{"formula": "CuNi3Sn2Sb", "sg": "Cm, monoclinic", "xc": "LDA", "density of states within about 0.2 eV of the Fermi level [states/eV per atom]": 0.436}
{"formula": "Mg2ScSn3", "sg": "Cmmm, orthorhombic", "xc": "r2SCAN", "density of states within about 0.2 eV of the Fermi level [states/eV per atom]": 0.427}
{"formula": "SrPd2InSn", "case": "(100) film, about 9 Å thick (on the ordered crystal's own axes), with Ge for the outermost Sn", "xc": "PBEsol", "density of states within about 0.2 eV of the Fermi level [states/eV per atom]": 0.596}
{"formula": "La3Pt2In3", "sg": "P-62m, hexagonal", "xc": "r²SCAN+SOC", "density of states within about 0.2 eV of the Fermi level [states/eV per atom]": 0.657}
{"formula": "RhSn2", "case": "film with its surfaces parallel to the (101) planes, thickness of about 11 Å, with substitution of the outermost Sn by Pb", "xc": "PBEsol", "density of states within about 0.2 eV of the Fermi level [states/eV per atom]": 0.579}
{"formula": "Nb3W2Mo4", "sg": "P-3m1", "case": "(10-10) surface, 15.5 Å film", "xc": "HSE06", "density of states within about 0.2 eV of the Fermi level [states/eV per atom]": 0.513}
{"formula": "PdNi4", "case": "film with its surfaces parallel to the (110) planes, approx. thickness: 8 Å, orientation: {210} (parent cubic basis)", "xc": "r2SCAN", "density of states within about 0.2 eV of the Fermi level [states/eV per atom]": 1.211, "spin polarisation near the Fermi level [%]": -73.21, "largest spin moment on one atom [μB]": 0.979}
{"formula": "Hf3Ti2Se8Te2", "sg": "Cm, monoclinic", "case": "2D sheet, N = 2 layers", "xc": "r²SCAN+D3(BJ)", "density of states within about 0.2 eV of the Fermi level [states/eV per atom]": 0.206}